Compound; Case; Method; Remark; ⟨ICOHP⟩ of intact O–Y back bonds, before modification, surface O sites taking up 1 added H [eV]; Mean ICOHP of remaining oxygen–yttrium back bonds after the modification at surface O attached to 1 added H [eV]
hydroxyl-terminated bixbyite Y2O3(111) (3.1 bridging OH nm⁻²) with an additional 4.1 HCl nm⁻² adsorbed; surface unit cell of 1.94 nm²; r2SCAN+rVV10; "a rebuilt layer, which a real surface needn't reach; from a provisional projection"; -4.34; -2.74